| Crystal | Symmetry | System | Method | Result |
|---|---|---|---|---|
| Ag4PtTi7 | C2/m | - | DFT (LDA) | average DOS within approximately ±0.4 eV of the Fermi level 1.311 states/eV per atom; spin polarization near EF 1.61 %; maximum local spin moment 0.600 Bohr magnetons |
| Ni5PdAgBi | Amm2 | - | r²SCAN+rVV10 | magnetization M 0.25 μB/atom |
| Cu2Co(110) slab | P2/m | 8.5 Å film | DFT-r2SCAN | magnetization M 0.63 μB/atom |
| InMg7 | C2/m | neutral interstitial N, 32-atom cell | DFT (LDA) | average DOS within approximately ±0.4 eV of the Fermi level 0.408 states/eV per atom |